Simulation summary

We ran r²SCAN+U on triclinic ZnFe2V3O11 in No. 2 and found that its elastic tensor component C11 is 217 GPa, its elastic tensor component C12 is 92.1 GPa, its elastic tensor component C13 is 86.4 GPa, its elastic tensor component C22 is 202 GPa, its elastic tensor component C23 is 46.3 GPa and its elastic tensor component C33 is 120 GPa.